{"compound": "reaction Ni(CH2CHCH2)Cp(g) + 3 SiH3N(CH3)2(g) → NiSi2(s) + CpH(g) + SiH3CH2CHCH2(g) + 3 HN(CH3)2(g) + H2(g)", "method": "r2SCAN+rVV10//rev-vdW-DF2", "remark": "this method missed its lab check, putting depositions too far uphill", "reaction energy without zero-point or thermal corrections [eV]": -1.40, "Gibbs free energy change at 200 °C for gaseous reactants and products each at 1 bar [eV]": -2.38, "Gibbs free energy change at 300 °C for gaseous reactants and products each at 1 bar [eV]": -2.63, "Gibbs free energy change at 400 °C for gaseous reactants and products each at 1 bar [eV]": -2.87}
{"compound": "the reaction MoF6(g) + 3/2 SiHCl3(g) + 3/2 H2(g) → Mo(s) + 3/2 SiF4(g) + 9/2 HCl(g)", "method": "RPBE//rev-vdW-DF2", "remark": "this method missed its lab check, putting depositions too far uphill", "reaction energy without zero-point or thermal corrections [eV]": -2.60, "Gibbs free energy change at 200 °C for gaseous reactants and products each at 1 bar [eV]": -3.89, "Gibbs free energy change at 300 °C for gaseous reactants and products each at 1 bar [eV]": -4.15, "Gibbs free energy change at 400 °C for gaseous reactants and products each at 1 bar [eV]": -4.42}
{"compound": "reaction Ni(CH2CHCH2)Cp(g) + 4 N2H4(g) → Ni(s) + 8 HCN(g) + 9 H2(g)", "method": "RPBE//rev-vdW-DF2", "remark": "this method missed its lab check, putting depositions too far uphill", "reaction energy without zero-point or thermal corrections [eV]": 6.92, "Gibbs free energy change at 200 °C for gaseous reactants and products each at 1 bar [eV]": -3.46, "Gibbs free energy change at 300 °C for gaseous reactants and products each at 1 bar [eV]": -5.12, "Gibbs free energy change at 400 °C for gaseous reactants and products each at 1 bar [eV]": -6.80}
{"compound": "reaction Cu(P(CH3)3)Cp(g) + 1/2 HCHO(g) → Cu(s) + CpH(g) + P(CH3)3(g) + 1/2 CO(g)", "method": "r2SCAN+rVV10//rev-vdW-DF2", "remark": "this method missed its lab check, putting depositions too far uphill", "reaction energy without zero-point or thermal corrections [eV]": -0.08, "Gibbs free energy change at 200 °C for gaseous reactants and products each at 1 bar [eV]": -0.77, "Gibbs free energy change at 300 °C for gaseous reactants and products each at 1 bar [eV]": -0.90, "Gibbs free energy change at 400 °C for gaseous reactants and products each at 1 bar [eV]": -1.02}
{"compound": "the reaction Ti(CH3)Cl3(g) → 1/4 TiC(s) + 3/4 TiCl4(g) + 3/4 CH4(g)", "method": "rev-vdW-DF2", "remark": "this method missed its lab check, putting depositions too far uphill", "reaction energy without zero-point or thermal corrections [eV]": -0.89, "Gibbs free energy change at 200 °C for gaseous reactants and products each at 1 bar [eV]": -1.03, "Gibbs free energy change at 300 °C for gaseous reactants and products each at 1 bar [eV]": -1.05, "Gibbs free energy change at 400 °C for gaseous reactants and products each at 1 bar [eV]": -1.08}
{"compound": "reaction Ru(EtCp)(dmpd)(g) + 38/3 O3(g) → Ru(s) + 14 CO2(g) + 10 H2O(g)", "system": "dmpd: 2,4-dimethylpentadienyl", "method": "RPBE//rev-vdW-DF2", "remark": "this method missed its lab check, putting depositions too far uphill", "reaction energy without zero-point or thermal corrections [eV]": -96.33, "Gibbs free energy change at 200 °C for gaseous reactants and products each at 1 bar [eV]": -102.76, "Gibbs free energy change at 300 °C for gaseous reactants and products each at 1 bar [eV]": -104.21, "Gibbs free energy change at 400 °C for gaseous reactants and products each at 1 bar [eV]": -105.63}
{"compound": "reaction TiI₄(g) + 6 SiH₄(g) → TiSi₂(s) + 4 SiH₃I(g) + 6 H₂(g)", "method": "RPBE//rev-vdW-DF2", "remark": "this method missed its lab check, putting depositions too far uphill", "reaction energy without zero-point or thermal corrections [eV]": 0.35, "Gibbs free energy change at 200 °C for gaseous reactants and products each at 1 bar [eV]": -1.38, "Gibbs free energy change at 300 °C for gaseous reactants and products each at 1 bar [eV]": -1.71, "Gibbs free energy change at 400 °C for gaseous reactants and products each at 1 bar [eV]": -2.05}
{"compound": "the reaction Ni(s) + Zn(C2H5)2(g) → NiZn(s) + 3/2 C(s) + 5/2 CH4(g)", "method": "optB88-vdW//rev-vdW-DF2", "remark": "this method missed its lab check, putting depositions too far uphill", "reaction energy without zero-point or thermal corrections [eV]": -2.77, "Gibbs free energy change at 200 °C for gaseous reactants and products each at 1 bar [eV]": -3.52, "Gibbs free energy change at 300 °C for gaseous reactants and products each at 1 bar [eV]": -3.66, "Gibbs free energy change at 400 °C for gaseous reactants and products each at 1 bar [eV]": -3.79}
{"compound": "reaction 13/2 ScSi(s) + ScCp3(g) → 15/2 ScH2(s) + 13/2 SiC(s) + 17/2 C(s)", "method": "optB88-vdW//rev-vdW-DF2", "remark": "this method missed its lab check, putting depositions too far uphill", "reaction energy without zero-point or thermal corrections [eV]": -9.42, "Gibbs free energy change at 200 °C for gaseous reactants and products each at 1 bar [eV]": -8.66, "Gibbs free energy change at 300 °C for gaseous reactants and products each at 1 bar [eV]": -8.22, "Gibbs free energy change at 400 °C for gaseous reactants and products each at 1 bar [eV]": -7.78}
{"compound": "reaction of gaseous MoCl₅ with 9/2 equivalents of gaseous SiH₃N(CH₃)₂ to give solid MoSi₂, 9/2 CH₃NCH₂(g), 5/2 SiCl₂(g) and 9 H₂(g)", "method": "r2SCAN+rVV10//rev-vdW-DF2", "remark": "this method missed its lab check, putting depositions too far uphill", "reaction energy without zero-point or thermal corrections [eV]": 6.51, "Gibbs free energy change at 200 °C for gaseous reactants and products each at 1 bar [eV]": -1.00, "Gibbs free energy change at 300 °C for gaseous reactants and products each at 1 bar [eV]": -2.32, "Gibbs free energy change at 400 °C for gaseous reactants and products each at 1 bar [eV]": -3.65}
{"compound": "reaction WH2Cp2(g) + 4 CH3OH(g) → W(s) + 5 C2H4(g) + 4 HCHO(g)", "method": "RPBE//rev-vdW-DF2", "remark": "this method missed its lab check, putting depositions too far uphill", "reaction energy without zero-point or thermal corrections [eV]": 2.95, "Gibbs free energy change at 200 °C for gaseous reactants and products each at 1 bar [eV]": -0.70, "Gibbs free energy change at 300 °C for gaseous reactants and products each at 1 bar [eV]": -1.36, "Gibbs free energy change at 400 °C for gaseous reactants and products each at 1 bar [eV]": -2.02}
{"compound": "the reaction 3 AlH3(N(CH3)3)(g) + IrF6(g) → Ir(s) + 3 AlHF2(g) + 3 N(CH3)3(g) + 3 H2(g)", "method": "RPBE//rev-vdW-DF2", "remark": "this method missed its lab check, putting depositions too far uphill", "reaction energy without zero-point or thermal corrections [eV]": -12.83, "Gibbs free energy change at 200 °C for gaseous reactants and products each at 1 bar [eV]": -16.50, "Gibbs free energy change at 300 °C for gaseous reactants and products each at 1 bar [eV]": -17.20, "Gibbs free energy change at 400 °C for gaseous reactants and products each at 1 bar [eV]": -17.91}